DFT results

## unsupported 4-cation-layer (111) slab cleaved from ferroelectric o-HfO2 (Pca21), polar axis c, bare
one-shot HSE06 on r2SCAN+rVV10 orbitals and geometries results
remark: not checked against measurements
energy of the crystal that it was cut from relative to the bulk monoclinic (P21/c) phase: 71.9 meV per cation